Calculated properties

formula	symmetry	case	method	result
NaNbSe$_{2}$	P6$_{3}$/mmc, no. 194	-	PET-OMAD-S (machine-learned potential)	isotropic shear modulus μ (Hill approximation) 37.37 GPa; Hill Young's modulus E$_{H}$ 94.14 GPa; c$_{11}$ 131.3 GPa; c$_{12}$ 46.29 GPa; c$_{13}$ 34.19 GPa; c$_{33}$ 102.5 GPa
Ge$_{2}$NiPt$_{3}$Si$_{2}$	Pm, no. 6	-	SevenNet-0 (machine-learned potential)	isotropic shear modulus μ (Hill approximation) 25.41 GPa; Hill Young's modulus E$_{H}$ 72.12 GPa
Co$_{10}$Fe$_{3}$Mn	P3m1, no. 156	-	PET-OMat-S (machine-learned potential)	isotropic shear modulus μ (Hill approximation) 81.62 GPa; Hill Young's modulus E$_{H}$ 189.8 GPa; c$_{11}$ 237.2 GPa; c$_{12}$ 77.18 GPa; c$_{13}$ 8.23 GPa; c$_{33}$ 199.2 GPa
KLaTi2O6	Fm-3m	on the lattice of KLaHf2O6	r2SCAN	isotropic shear modulus μ (Hill approximation) 71.36 GPa; Hill Young's modulus E$_{H}$ 169.9 GPa; c$_{11}$ 161.4 GPa; c$_{12}$ 56.34 GPa; c$_{44}$ 87.61 GPa
Hf$_{2}$O$_{10}$Zr$_{3}$	R$\bar{3}$m, no. 166	-	SevenNet-0+D3(BJ) (machine-learned potential)	isotropic shear modulus μ (Hill approximation) 98.85 GPa; Hill Young's modulus E$_{H}$ 260.1 GPa; c$_{11}$ 360.0 GPa; c$_{12}$ 157.8 GPa; c$_{13}$ 188.6 GPa; c$_{33}$ 326.4 GPa
Sn5Ge5Si6	Cm	-	PET-OMat-S (machine-learned potential)	isotropic shear modulus μ (Hill approximation) 34.08 GPa; Hill Young's modulus E$_{H}$ 84.42 GPa
ZrSn2N4	Pm	-	PET-MAD-S 1.6 (machine-learned potential)	isotropic shear modulus μ (Hill approximation) 25.36 GPa; Hill Young's modulus E$_{H}$ 70.13 GPa
Bi$_{5}$P$_{3}$Zr$_{4}$	Pm, no. 6	-	PET-OMat-S (machine-learned potential)	isotropic shear modulus μ (Hill approximation) 18.90 GPa; Hill Young's modulus E$_{H}$ 51.62 GPa